{"compound": "Mn₃WB₈", "space_group": "Fmmm", "method": "DFT-r2SCAN", "net moment [μB per atom]": 0.84}
{"compound": "MoFe₂Si", "space_group": "I4/mmm", "method": "optPBE-vdW", "net moment [μB per atom]": 0.44}